First-principles data

Crystal, Space group, Functional, Result
MoPt2GeSi2, Pmc2_1, r2SCAN meta-GGA, 4p orbital population per Ge atom (occupied states) 2.6; occupied Ge 4p band center relative to the Fermi level -4.38 eV; 3p orbital population per Si atom (occupied states) 2.7; occupied Si 3p band center relative to the Fermi level -4.65 eV
InAs3O9, Cc, r2SCAN meta-GGA, rate of change of the band gap with pressure 39.6 meV/GPa; theoretical bandgap volume deformation potential αV -1.56 eV; theoretical direct-gap volume deformation potential aV -1.56 eV; hydrostatic bulk modulus 39.5 GPa
CsPb2NpCl8, P-1, r2SCAN+U, Np local moment 3.70 Bohr magnetons
Na3LaU2N6, C2/m, r2SCAN shifted to the HSE06 gap, "refractive index (589 nm, 28° from c) 2.25; refractive index at 589 nm for light polarized along b 2.79; refractive index at 589 nm for light polarized at 40° to a 2.89"
Sr2Ca2Zn3, R-3m, r2SCAN meta-GGA, resistivity–mean free path product along the worst axis 34.7 ×10⁻¹⁶ Ω m²
Ta4FeGe, P4/mcc, r2SCAN meta-GGA, net magnetic moment μ 0.00 μB per atom
Tl3Ca2NpTe6, C2/m, r2SCAN+rVV10, formation energy -1.01 eV per atom
Ti2V2O7, P1, r2SCAN+U, theoretical electronic band gap 1.05 eV
ScPd3Al2, P4/mmm, r2SCAN meta-GGA, formation energy -0.90 eV per atom
BaCr10S16, P-1, r2SCAN meta-GGA, single-crystal elastic constant C11 148 GPa; single-crystal elastic constant C12 31.8 GPa; single-crystal elastic constant C13 33.7 GPa; single-crystal elastic constant C22 111 GPa; single-crystal elastic constant C23 37.7 GPa; single-crystal elastic constant C33 98.5 GPa
Ni5Si2, C2/c, r2SCAN meta-GGA, lightness in the CIE L*a*b* color space 78; CIE a* 0.00; b* (CIELAB color) 11; C*ab 11
BiNiPtO6, P4_2nm, r2SCAN+U, avg. Bader charge (Bi) 2.56 e; avg. Bader charge (Ni) 1.44 e; avg. Bader charge (Pt) 1.89 e; avg. Bader charge (O) -0.98 e
Cs2Li2PaSe4, C2/m, r2SCAN+rVV10, magnitude of the Pa spin magnetic moment with spin-orbit coupling 0.90 Bohr magnetons
Ag6AuSn, Pmm2, r2SCAN meta-GGA, volume-normalized absorption cross section of a small nanosphere in water (400–700 nm) 22 μm²/μm³; volume-normalized absorption cross section of a small nanosphere in water (700–1350 nm) 2.4 μm²/μm³
DyRu3B2, P6/mmm, r2SCAN meta-GGA, real part of the dielectric function at 633 nm -4.3; Im(ε) at 633 nm 15
Rb2CuAuF6, I4/mmm, r2SCAN meta-GGA, Vzz at the Rb nucleus 0.55 ×10²¹ V/m²; EFG asymmetry (Rb) 0.62; absolute value of the nuclear quadrupole coupling constant of rubidium 1.77 MHz; maximum rubidium nuclear quadrupole resonance (NQR) frequency 0.941 MHz; Vzz at the Cu nucleus -15.0 ×10²¹ V/m²; EFG asymmetry (Cu) 0.28
Cs2RbCo2F7, Imm2, HSE06 hybrid DFT, theoretical lowest direct bandgap 5.13 eV
Ba2LuO3Br, P4/nmm, r2SCAN meta-GGA, average volume per atom 20.7 Å³/atom
SmCuTeS, Pbca, r2SCAN meta-GGA, single-crystal elastic constant C44 34.9 GPa; single-crystal elastic constant C55 45.8 GPa; single-crystal elastic constant C66 30.1 GPa
LaMg2Pt4Al, R-3m, r2SCAN meta-GGA, avg. Bader charge (La) 1.64 e; avg. Bader charge (Mg) 1.60 e; avg. Bader charge (Pt) -1.74 e; avg. Bader charge (Al) 2.12 e
Ba3AgTa2O9, C2/m, r2SCAN meta-GGA, rate of change of the band gap with pressure 3.1 meV/GPa; theoretical bandgap volume deformation potential αV -0.42 eV; theoretical direct-gap volume deformation potential aV -0.21 eV; d(log moment)/d(log volume) -0.12; hydrostatic bulk modulus 138 GPa
Sr2ZnMoN4, Pmmn, r2SCAN meta-GGA, E_above_hull 21 meV per atom; cohesion energy 4.58 eV per atom; density ρ 5.18 g/cm³
CaAuAl, P-62m, r2SCAN meta-GGA, nearest-neighbour bond length d(Au–Al) 2.72 Å; nearest-neighbour bond length d(Ca–Au) 3.00 Å
C17H16ClNO2, P-1, r2SCAN+rVV10 shifted to the HSE06 gap, direct optical absorption onset E_onset at 1 μm⁻¹ 3.67 eV; theoretical energy difference ΔE (absorption onset minus band gap) 0.04 eV; direct optical absorption onset E_onset at 10 μm⁻¹ 3.92 eV; direct-transition absorption coefficient α(589 nm) 0.00 per μm; ideal PCE at 0.5 μm absorber thickness (direct transitions only) 0.6 %
PtAu4Zn5, P4/mmm, r2SCAN meta-GGA, formation energy -0.29 eV per atom
VO(SeO3) (vanadyl selenite), P2_1/c, r2SCAN+U, mean combined spin moment of each V atom and the polarization it induces 1 Bohr magnetons
Pd5Al6, Immm, r2SCAN meta-GGA, resistivity–mean free path product along the worst axis 16.1 ×10⁻¹⁶ Ω m²
Nb4AuB2S, P-6m2, r2SCAN meta-GGA, volume-normalized absorption cross section of a small nanosphere in water (400–700 nm) 13 μm²/μm³; volume-normalized absorption cross section of a small nanosphere in water (700–1350 nm) 4.4 μm²/μm³
NiGeF4, Pmn2_1, r2SCAN+U, "hole eff. mass (a direction) 4.4 m_e; c-axis hole effective mass 5.8 m_e; b-axis hole mass mh,b 9.7 m_e"
Ba2ZnAs2, Cmc2_1, r2SCAN+rVV10, "Pugh's ductility index (B/G) 1.73; longitudinal speed of sound 3.51 km/s; speed of sound (transverse waves) 2.01 km/s; average sound velocity 2.23 km/s; Debye temperature (ΘD) 210 K; κL,min 0.42 W m⁻¹ K⁻¹"
SrAu10Ge2, Fmmm, r2SCAN meta-GGA, closest Au–Au contact distance 2.76 Å; nearest-neighbour bond length d(Au–Ge) 2.76 Å; nearest-neighbour bond length d(Sr–Au) 3.17 Å
MnIr7, Fm-3m, r2SCAN meta-GGA, Mn 3d partial density of states at the Fermi level per eV per Mn atom 0.50; Ir 5d partial density of states at the Fermi level per eV per Ir atom 0.71